First-principles data

compound  space group  system  theory  remark  result
beta-nickel monoaluminide  -  (110)-oriented surface, 18.2 Å film  EAM (force field)  -  surface energy γ 1.89 J m-2
Ga₂InN₈Sc₅  P1, #1  -  GGA-PBE  -  calculated electronic band gap 1.43 eV
GeNiTi  Pnma, #62  (100)-oriented surface, 9.2 Å film  LDA  -  surface energy γ 2.67 J m-2
Ge3SiO8  Immm  neutral O vacancy (site 3 of 3), 36-atom cell  PBE0@PBE  -  calculated max. energy gap near E_F 3.495 eV; calculated energy of the lowest unoccupied state relative to the highest occupied state 3.495 eV
CsCl-type AlIr  -  -  r²SCAN+rVV10  -  Fermi-surface average of v_F 5.083 10⁵ m/s
CoGeIrSi  P2₁, #4  (001)-oriented surface, 9.4 Å film  GGA-PBEsol  -  surface energy γ 1.66 J m-2
rock salt indium(III) phosphide  Fm3̄m, #225  (001)-oriented surface, 5.5 Å film  GGA-PBE  -  avg. NN distance r_NN 2.685 angstrom; distance between the top and bottom atomic planes of the slab 3.051 angstrom; minimum interatomic distance 2.685 angstrom
Ge₃SSb₂Se₂Te₃  Cm, #8  -  r²SCAN  -  theoretical density 5.404 g/cm³; avg. NN distance r_NN 2.632 angstrom; cell parameter a 13.13 angstrom; unit cell dimension b 5.928 angstrom; unit-cell edge length c 8.780 angstrom; lattice parameter β (conventional cell) 111.5 °
Cr₂S₄Ti  C2/m, #12  -  GGA-PBEsol  -  minimum interatomic distance 2.324 angstrom
monoclinic barium bismuthate  C2/m, #12  -  r²SCAN  -  density of electronic states g(E) within roughly 0.4 eV on either side of the Fermi level 0.036 states/eV per atom
FeSi-type ruthenium monosilicide  -  neutral silicon-on-ruthenium antisite defect, 32-atom cell  RPBE  doubtful  cell spin magnetic moment 0.471 μ_B; largest on-site spin moment 0.047 μ_B
Cd3Zn2S3Se2  R3m  (11-20) surface, 4.0 Å film  GGA-PBEsol  -  surface energy γ 0.31 J m-2
Li4Se3S  P3m1  -  GGA-PBEsol  -  E_form -0.90 eV per atom
tin  -  (100)-oriented slab, about 9 Å thick, with Ge for the outermost Sn  GGA-PBEsol  -  E_vac − E_F 4.38 eV
CoNiSi₄  C2/m, #12  (001)-oriented surface, 19.3 Å film  GGA-PBEsol  -  avg. NN distance r_NN 2.286 angstrom; distance between the top and bottom atomic planes of the slab 18.33 angstrom; minimum interatomic distance 2.246 angstrom
In₂MoO₆  P4₂/mnm, #136  (001)-oriented surface, 19.3 Å film  GGA-PBEsol  doubtful: it includes the strain energy of another functional's geometry  surface energy γ 1.24 J m-2